| formula | space group | method | net moment [μB per atom] |
|---|---|---|---|
| Tl₂CuVSe₄ (thallium copper vanadium selenide) | C222₁ | r2SCAN+rVV10 | 0.00 |
| LuTa₃ReOs₃ intermetallic | R-3m | r2SCAN meta-GGA | 0.00 |
| Mg₈Rh₃IrCu₁₂ intermetallic | R-3m | r2SCAN meta-GGA | 0.00 |
| KNa₃B₃₂P₃₆ | P-4m2 | r2SCAN meta-GGA | 0.00 |
| spinel CdIn₂Se₄ | - | r2SCAN+rVV10 | 0.00 |
| Ir₂Ga intermetallic | Pmma | r2SCAN meta-GGA | 0.00 |
| Li2Ba4Si4O12Te | I-42m | r2SCAN meta-GGA | 0.00 |
| Y4O3(O2)3 | C2/m | r2SCAN+rVV10 | 0.00 |
| Th₃ZrTiN₅ (thorium zirconium titanium nitride) | Cm | DFT (PBEsol) | 0.00 |
| Ca₆Mg₂₃ intermetallic | Fm-3m | r2SCAN meta-GGA | 0.00 |
| Mg₃Ti₄Co₄Cu₃Sb₇ | R3 | r2SCAN meta-GGA | 0.00 |
| Ba₁₃In₁₄OSe₁₂ | Cm | r2SCAN+rVV10 | 0.00 |